{"formula": "Mg3Al2N4", "sg": "C2/c", "xc": "r²SCANh", "net magnetization [Bohr magnetons per atom]": 0.00}
{"formula": "barium holmium bismuth oxide (Ba2HoBiO6)", "sg": "Fm-3m", "xc": "r2SCAN", "remark": "4f moments left out", "net magnetization [Bohr magnetons per atom]": 0.00}
{"formula": "HgCd2TeSe2", "sg": "Cmc21", "xc": "r²SCAN+rVV10", "net magnetization [Bohr magnetons per atom]": 0.00}
{"formula": "intermetallic CaNi3ZnAl", "sg": "P-6m2", "xc": "r2SCAN", "net magnetization [Bohr magnetons per atom]": 0.00}